Calculated properties

With hybrid DFT (HSE06), we obtain for AlCoY3S7 [P6_3, #173] a theoretical band gap of 2.49 eV.
With DFT (r2SCAN), we obtain for HfZr2Au4Sn4 [I-42m] a field gradient Vzz (Hf) of 0.174 ×10²¹ V/m², a quadrupole coupling size (Hf) of 14.2 MHz and a highest NQR line (Hf) of 3.04 MHz.
Calculations on CuBC4N4 [P-43m, #215] with DFT (r2SCAN) yield an electron polaron mass of 4.7 m_e and a hole polaron mass of 7.7 m_e.
Calculations on AlIrFeHf [F-43m, #216] with DFT (r2SCAN) yield an electron polaron mass of 0.59 m_e.
Calculations on Ag2Ba5P [C2/c, #15] with DFT (r2SCAN) yield a field gradient Vzz (Ag) of 6.38 ×10²¹ V/m², a field gradient's asymmetry (Ag) of 0.73, a field gradient Vzz (P) of -1.00 ×10²¹ V/m² and a field gradient's asymmetry (P) of 0.66.
Calculations on CuGePS [R3m] with GW (G0W0 from HSE06) yield a theoretical least direct gap of 0.88 eV.
With r2SCAN with HSE06 band edges, we obtain for a F-for-O substitution in cuprite (Cu2O) (in the growth limit that most favours this defect) a formation energy with Fermi level at valence band top (charge +1) of 1.33 eV, a formation energy with Fermi level at valence band top (charge 0) of 1.59 eV and a formation energy with Fermi level at valence band top (charge -1) of 2.61 eV.
With r2SCAN + SOC, we obtain for CrBaNaF6 [P312, #149] a magnetic anisotropy constant of 0.00 MJ/m³ and a magnetic anisotropy energy of 0.00 meV per magnetic atom.
Calculations on Ba2Ca2Cu3HgO8 [P4/mmm] with r2SCAN+U yield a field gradient Vzz (Hg) of -79.1 ×10²¹ V/m², a field gradient's asymmetry (Hg) of 0.00, a quadrupole coupling size (Hg) of 740 MHz and a highest NQR line (Hg) of 370 MHz.
Calculations on Sm on Bi's site in Bi2SiO5 [Cmc21] (in the growth that favours it most) with r2SCAN with HSE06 band edges (remark: further charges may be stable) yield a formation energy with Fermi level at valence band top (charge 0) of 0.35 eV.
With r2SCAN + SOC, we obtain for electrons in Ca4Bi2O9 [P-3c1] a Seebeck coefficient at 300 K (doping 1e+21 per cm³) of -14 μV/K.
With DFT (r2SCAN), we obtain for Sr8RhPt2 [C2/m] a field gradient Vzz (Pt) of -4.48 ×10²¹ V/m² and a field gradient's asymmetry (Pt) of 0.40.
With DFT (r2SCAN), we obtain for GaAc2Si [P2_1/m, #11] a field gradient Vzz (Ga) of 4.36 ×10²¹ V/m², a field gradient's asymmetry (Ga) of 0.95, a quadrupole coupling size (Ga) of 18.0 MHz and a highest NQR line (Ga) of 10.3 MHz.
With DFT (r2SCAN), we obtain for ZnCu2SiTe2S2 [C2, #5] a rms displacement along one axis at 298 K (Cu) of 0.123 Å, a rms displacement along one axis at 298 K (Zn) of 0.112 Å, a rms displacement along one axis at 298 K (Si) of 0.087 Å, a rms displacement along one axis at 298 K (Te) of 0.092 Å and a rms displacement along one axis at 298 K (S) of 0.093 Å.
Calculations on Al2MgTeSe3 [P1, #1] with r2SCAN+rVV10 yield a rms displacement along one axis at 298 K (Mg) of 0.124 Å, a rms displacement along one axis at 298 K (Al) of 0.108 Å, a rms displacement along one axis at 298 K (Te) of 0.110 Å and a rms displacement along one axis at 298 K (Se) of 0.110 Å.
Calculations on BaMg2PtGa [P4/mmm] with DFT (r2SCAN) yield a field gradient Vzz (Pt) of -8.90 ×10²¹ V/m² and a field gradient's asymmetry (Pt) of 0.00.
Calculations on C on O's site in Ca3TeO6 [P21/c] (site 4e at 0.26 0.73 0.43, in the growth that favours it most) with r2SCAN with HSE06 band edges yield a formation energy with Fermi level at valence band top (charge +4) of -4.40 eV and a formation energy with Fermi level at valence band top (charge +3) of -1.84 eV.
Calculations on ordered CdTe0.8Se0.2 [P3m1, #156] with HSE06 + SOC yield a undoped conductivity over relaxation time (c, 600 K) of 0.00015 ×10¹⁸ per Ω m s and a undoped conductivity over relaxation time (c, 900 K) of 0.0035 ×10¹⁸ per Ω m s.
Calculations on Ir3Fe2 [R-3m, #166] with r2SCAN + SOC yield an orbital moments (spins along a, Fe) of 0.085 μB.
Calculations on Pt3IrNi2 [Cmmm, #65] with DFT (r2SCAN) yield a field gradient Vzz (Ir) of 2.11 ×10²¹ V/m², a field gradient's asymmetry (Ir) of 0.55, a quadrupole coupling size (Ir) of 41.5 MHz and a highest NQR line (Ir) of 21.8 MHz.
With DFT (r2SCAN), we obtain for the Mössbauer hyperfine parameters of 193Ir in Al2IrCoFe2Hf2 [P-4m2, #115] a quadrupole splitting (Ir) of 0.29 mm/s, a field gradient Vzz (Ir) of 1.85 ×10²¹ V/m² and a field gradient's asymmetry (Ir) of 0.00.
With HSE06 + SOC, we obtain for hole carriers in SnCa3Sr3S8 [R-3m, #166] a highest power factor over relaxation time (with a coefficient of at least 100 microvolt per K, 300 K) of 11 ×10¹⁰ W/(m K² s).
Calculations on a-Te87Sb13 with DFT (r2SCAN) yield a static dielectric constant of 39.142.
With HSE06 + SOC, we obtain for antiperovskite PbSc3B a undoped carriers of each sign (300 K) of 1.8e+20 per cm³.